Calculated properties

compound  symmetry  method  result  experiment
BeNiCl  P4/nmm  r²SCAN+rVV10  mass per unit volume 3.29 g cm⁻³; cohesive energy (E$_{coh}$) 3.67 eV per atom; electronic density of states at the Fermi level N(E$_{F}$) 0.423 per eV per atom  -
rhombohedral BaPbTe$_{2}$  R-3m  r²SCAN+rVV10  mass per unit volume 6.42 g cm⁻³; energy relative to competing phases 33 meV/atom; cohesive energy (E$_{coh}$) 3.83 eV per atom  -
rhombohedral Sc$_{2}$Zr$_{2}$NS$_{3}$  R3m  DFT (r2SCAN)  mass per unit volume 4.91 g cm⁻³; energy relative to competing phases 67 meV/atom; cohesive energy (E$_{coh}$) 6.09 eV per atom; electronic density of states at the Fermi level N(E$_{F}$) 0.57 per eV per atom  -
orthorhombic SnS  Immm  DFT-PBE  mass per unit volume 4.94 g cm⁻³; energy relative to competing phases 200 meV/atom; cohesive energy (E$_{coh}$) 3.37 eV per atom; electronic density of states at the Fermi level N(E$_{F}$) 0.35 per eV per atom  SnS (Pnma): cohesive energy 682 kJ/mol, or 3.53 eV per atom (heats of formation); SnS (herzenbergite, GeS type, Pnma): density 5.197 g/cm³ (298 K, X-ray diffraction)
CoCrO3  Pnma  r²SCAN+U  mass per unit volume 5.59 g cm⁻³; energy relative to competing phases 136 meV/atom; electronic density of states at the Fermi level N(E$_{F}$) 0.28 per eV per atom  -
orthorhombic RbKIBr  Pmmn  DFT-PBE  mass per unit volume 2.50 g cm⁻³; energy relative to competing phases 48 meV/atom; cohesive energy (E$_{coh}$) 2.68 eV per atom  -
monoclinic Cu$_{4}$Mn$_{5}$F$_{18}$  C2  DFT (r2SCAN)  mass per unit volume 4.41 g cm⁻³; energy relative to competing phases 26 meV/atom; cohesive energy (E$_{coh}$) 4.17 eV per atom  -
rhombohedral TiV(BO$_{3}$)$_{2}$  R-3  r²SCAN+U  mass per unit volume 3.89 g cm⁻³  -
hexagonal Ba$_{2}$CoRuO$_{6}$  P6$_{3}$mc  r²SCANh  mass per unit volume 6.73 g cm⁻³  -
LaHf3TaO10  Cm  DFT-PBE  mass per unit volume 7.62 g cm⁻³; energy relative to competing phases 27 meV/atom; cohesive energy (E$_{coh}$) 7.53 eV per atom  -
triclinic NiCr$_{2}$SiO$_{6}$  P-1  r²SCAN+U  mass per unit volume 4.79 g cm⁻³; energy relative to competing phases 59 meV/atom  -
hexagonal NaTaSe$_{2}$  P6$_{3}$/mmc  DFT (r2SCAN)  mass per unit volume 7.45 g cm⁻³; energy relative to competing phases -10 meV/atom; cohesive energy (E$_{coh}$) 4.62 eV per atom  -